tetragonal yttrium orthovanadate in I41/amd; DFT-PBE (remark: the highest of several in any direction); zone-centre longitudinal optic mode frequency 927 1/cm
trigonal lithium hexafluorozirconate; r2SCAN+D3 (remark: the highest of several in any direction); zone-centre longitudinal optic mode frequency 642 1/cm
tetragonal bismuth oxychloride; BLYP (remark: it relaxed far from the starting structure; the highest of several in any direction); zone-centre longitudinal optic mode frequency 494 1/cm
orthorhombic sodium nitrite in Imm2; r2SCAN+D3 (remark: the highest of several in any direction); zone-centre longitudinal optic mode frequency 1389 1/cm
elpasolite cesium silver bismuth bromide; HSEsol (remark: the highest of several); zone-centre longitudinal optic mode frequency 181 1/cm
cadmium silicon phosphide chalcopyrite; BLYP (remark: the highest of several in any direction); zone-centre longitudinal optic mode frequency 452 1/cm
trigonal cesium hexafluorohafnate in P-3m1; r2SCAN0 (remark: the highest of several in any direction); zone-centre longitudinal optic mode frequency 544 1/cm
alpha-antimony telluride; BLYP (remark: it relaxed far from the starting structure; the highest of several in any direction); zone-centre longitudinal optic mode frequency 145 1/cm
calcite-type iron borate; revPBE (remark: the highest of several in any direction); zone-centre longitudinal optic mode frequency 1238 1/cm
wurtzite AlN in P63mc; r2SCANh (remark: the highest of several in any direction); zone-centre longitudinal optic mode frequency 937 1/cm; vs expt.: zone-centre LO phonon 888 cm⁻¹ (wurtzite, A1 (E parallel to c))
cubic barium zirconate; PBE0 (remark: the highest of several); zone-centre longitudinal optic mode frequency 697 1/cm
wurtzite gallium nitride in P63mc; r2SCAN+D3 (remark: the highest of several in any direction); zone-centre longitudinal optic mode frequency 746 1/cm; vs expt.: zone-centre LO phonon 92 meV (approximate)
parascandolaite (potassium magnesium fluoride); PBE0 (remark: the highest of several); zone-centre longitudinal optic mode frequency 546 1/cm
monoclinic gallium(III) sulfide; DFT-PBEsol (remark: the highest of several in any direction); zone-centre longitudinal optic mode frequency 419 1/cm; vs expt.: Ga2S3 (γ, F-43m): zone-centre LO phonon 10.8 THz (298 K, infrared reflectivity)
delafossite CuGaO2 in R-3m; HSEsol (remark: the highest of several in any direction); zone-centre longitudinal optic mode frequency 785 1/cm
alpha-chromia; PBE0 (remark: the highest of several in any direction); zone-centre longitudinal optic mode frequency 756 1/cm
pyrophanite (manganese titanate); DFT (LDA) (remark: the highest of several in any direction); zone-centre longitudinal optic mode frequency 642 1/cm
scheelite-type CaMoO4 in I41/a; r2SCANh (remark: the highest of several in any direction); zone-centre longitudinal optic mode frequency 937 1/cm
K2CrO4 in Pnma; PBE+D3 (remark: the highest of several in any direction); zone-centre longitudinal optic mode frequency 962 1/cm
α-molybdenum trioxide in Pnma; r2SCANh (remark: the highest of several in any direction); zone-centre longitudinal optic mode frequency 1089 1/cm
scheelite-type barium tungstate; HSE06+D3 (remark: the highest of several in any direction); zone-centre longitudinal optic mode frequency 926 1/cm
rhombohedral Sc3CrO6 (scandium chromium oxide) in R-3; DFT-HSE06 (remark: the highest of several in any direction); zone-centre longitudinal optic mode frequency 750 1/cm
chalcopyrite zinc germanium phosphide; DFT-r2SCAN (remark: the highest of several in any direction); zone-centre longitudinal optic mode frequency 401 1/cm
orthorhombic tetrapotassium hexaniobate in Pna21; r2SCAN+D3 (remark: the highest of several in any direction); zone-centre longitudinal optic mode frequency 945 1/cm
3R-LaCuO2; HSEsol (remark: the highest of several in any direction); zone-centre longitudinal optic mode frequency 720 1/cm
brucite (magnesium hydroxide); r2SCAN+rVV10 (remark: the highest of several in any direction); zone-centre longitudinal optic mode frequency 3817 1/cm
xenotime yttrium phosphate in I41/amd; revPBE+D3 (remark: the highest of several in any direction); zone-centre longitudinal optic mode frequency 1152 1/cm
anatase titanium dioxide; DFT-PBEsol (remark: the highest of several in any direction); zone-centre longitudinal optic mode frequency 841 1/cm
BiTeI in P3m1; DFT (LDA) (remark: the highest of several in any direction); zone-centre longitudinal optic mode frequency 154 1/cm
Ag2MoO4 in Fd-3m; r2SCANh (remark: the highest of several); zone-centre longitudinal optic mode frequency 887 1/cm
zincochromite (zinc chromite); PBE+D3 (remark: the highest of several); zone-centre longitudinal optic mode frequency 657 1/cm
trigonal calcium hydroxide in P-3m1; r2SCANh (remark: the highest of several in any direction); zone-centre longitudinal optic mode frequency 3866 1/cm